DFT results

Calculations on LaIrCuGa2 (P4/nmm) with DFT-r2SCAN yield a N(E_F) including spin-orbit coupling of 0.49 per eV per atom.

With r2SCAN shifted to the HSE06 gap+SOC, we obtain for Fr2KInF6 (Fm-3m) a long-wavelength index of refraction of 1.53, a high-frequency dielectric constant of 2.33, a refractive index at 589 nm of 1.54, a V-number of 80, an absorption threshold for vertical transitions at α = 1 μm⁻¹ of 7.52 eV and a theoretical absorption onset relative to the band gap of 0.11 eV.

With r2SCAN+U, we obtain for In2VO5 (Cmcm) an unsigned quadrupole coupling constant (QCC) of V of 15.4 MHz and a highest zero-field quadrupole resonance frequency of the V nuclei of 3.29 MHz.

Calculations on MgPd2Pt4 (C2/m) with DFT-r2SCAN yield a lightness in the CIE L*a*b* color space of 87, an a* value of 1, a CIELAB b* of 3 and a C* of 3.

Calculations on Zr5Sb3O (P6_3/mcm) with DFT-r2SCAN yield an incompressibility of 132 GPa.

With r2SCAN+rVV10, we obtain for KLiPuCl5 (C2/c) an electron density-of-states effective mass of 13 m0, a CB effective density of states at room temperature of 1.2e+21 cm^-3, a CB1–CB2 separation within the CBM spin channel of 0.00 eV, an energy separation to the opposite-spin conduction band minimum of 1.61 eV, a hole DOS effective mass of 26 m0 and an effective DOS N_v (T = 300 K) of 3.4e+21 cm^-3.

Calculations on Zr5Sn3B (P6_3/mcm) with DFT-r2SCAN yield a lightness in the CIE L*a*b* color space of 77, an a* value of -3, a CIELAB b* of 3 and a C* of 4.

With DFT-r2SCAN, we obtain for Nb4V2Zn3C3 (C2/c) a niobium 4d density of states at the Fermi energy per eV per niobium atom of 0.58, a vanadium 3d density of states at the Fermi energy per eV per vanadium atom of 0.87, a zinc 3d density of states at the Fermi energy per eV per zinc atom of 0.012 and a carbon 2p density of states at the Fermi energy per eV per carbon atom of 0.027.